Simulation summary

When the O<sub>N</sub>–V<sub>N</sub> center in aluminum nitride (AlN) (charge -1, spin 1/2, about Cs symmetry, nucleus: Al with 3 N at 1.92 to 1.93 Å and 1 Al at 2.61 Å, 2.61 Å from the atom with the most spin) is calculated with DD-PBE0 on HSE06 geometries (remark: the isotropic part lacks core polarization), the isotropic ²⁷Al hyperfine coupling a is -40.3 MHz and the axial ²⁷Al hyperfine coupling b (A∥ = a + 2b) is 2.10 MHz.

We ran DFT-HSE06 on a vacancy of Al in theta-Al2O3 (space group C2/m) (charge -2, spin 1/2, on the Al site with 4 O at a mean 1.77 Å, about Cs symmetry, nucleus: Al with 4 O at 1.73 to 1.77 Å, 3.18 Å from the atom with the most spin) (remark: the isotropic part lacks core polarization) and found that its isotropic ²⁷Al hyperfine coupling a is -0.48 MHz and its axial ²⁷Al hyperfine coupling b (A∥ = a + 2b) is 0.60 MHz.